Calculated properties

When YCo<sub>2</sub>GeN (space group Cmcm, #63) is calculated with r²SCAN, the plasma frequency is 1.84 eV, the rms Fermi velocity is 1.92 ×10⁵ m/s, the resistivity times mean free path is 30.8 ×10⁻¹⁶ Ω m², the lowest plasma frequency is 1.44 eV, the highest plasma frequency is 2.05 eV and the resistivity times mean free path along best axis is 26.0 ×10⁻¹⁶ Ω m².
When TiAuGaAl (space group Pmmm, #47) is calculated with r²SCAN, the field gradient Vzz (Ti) is 0.27 ×10²¹ V/m², the field gradient's asymmetry (Ti) is 0.84, the quadrupole coupling size (Ti) is 1.59 MHz, the highest NQR line (Ti) is 0.314 MHz, the field gradient Vzz (Ga) is 7.89 ×10²¹ V/m² and the field gradient's asymmetry (Ga) is 0.30.
We ran r2SCAN + SOC on CsLi<sub>3</sub>Y<sub>2</sub>S<sub>5</sub> (space group Cmcm, #63) and found that its valence spin splitting is 0.00 meV, its valence spin splitting coefficient α is 0.00 eV Å, its conduction spin splitting is 0.00 meV and its conduction spin splitting coefficient α is 0.00 eV Å.
We ran r²SCAN on Sc<sub>3</sub>O<sub>2</sub>S<sub>2</sub> (space group C2/m, #12) and found that its reflectance (450 nm) is 12 %, its reflectance (550 nm) is 8 %, its reflectance (633 nm) is 10 % and its reflectance (650 nm) is 11 %.
We ran HSE on half-Heusler ErPtBi (remark: 4f levels left out) and found that its computed band gap is 0.00 eV.
We ran r²SCAN on MgIrGa (space group I4mm, #107) (remark: elastically unstable) and found that its density is 10.5 g/cm³.
When Nb<sub>10</sub>Si<sub>6</sub>C (space group P-31m, #162) is calculated with r²SCAN, the elastic constant (C11) is 405 GPa, the elastic constant (C12) is 138 GPa, the elastic constant (C13) is 113 GPa, the elastic constant (C33) is 375 GPa, the elastic constant (C44) is 117 GPa and the elastic constant (C15) is 12.3 GPa.
When Ba<sub>4</sub>BiBr<sub>3</sub> (space group Cmmm, #65) is calculated with r2SCAN+rVV10, the permittivity at 633 nm (ε1) is 2.7 and the permittivity at 633 nm (ε2) is 1.8.
When Zn<sub>6</sub>Al (space group P4/nbm, #125) is calculated with r²SCAN, the mean Bader basin volume (Zn) is 15.5 Å³ and the mean Bader basin volume (Al) is 16.1 Å³.
When Sr<sub>2</sub>YGaCr<sub>2</sub>O<sub>7</sub> (space group Ima2, #46) is calculated with r2SCAN+U, the quadrupole coupling size (Cr) is 15.6 MHz and the highest NQR line (Cr) is 7.83 MHz.
When Fr<sub>3</sub>Li<sub>2</sub>F<sub>5</sub> (space group Fmm2, #42) is calculated with r2SCAN shifted to the HSE06 gap, the refractive index at 589 nm (along a) is 1.57, the refractive index at 589 nm (along b) is 1.58 and the refractive index at 589 nm (along c) is 1.58.
We ran r²SCAN on TaIr<sub>2</sub>Ge<sub>2</sub> (space group Pnnm, #58) and found that its elastic constant (C11) is 422 GPa, its elastic constant (C12) is 156 GPa, its elastic constant (C13) is 123 GPa, its elastic constant (C22) is 409 GPa, its elastic constant (C23) is 129 GPa and its elastic constant (C33) is 380 GPa.